* reduced-density amorphous InGaZnO4 (ρ = 5.24 g cm⁻³), H atom (neighbours Zn at 1.74 Å (which has 4 O), In at 1.86 Å (4 O); nearest O at 2.71 and 2.72 Å) at an O vacancy holding one H (charge +1; as H on metal; the missing O was bonded to 1 In and 2 Zn; nearest metals Zn at 1.8 Å, In at 2.2 Å, Zn at 2.9 Å, Ga at 3.1 Å and Ga at 3.2 Å): LAK on r2SCAN geometries (remark: such values missed their lab check, which had only other elements; a learned potential made the glass) electric quadrupole coupling constant C_Q of the ²H nucleus 0.053 MHz, electric-field-gradient (EFG) asymmetry η 0.47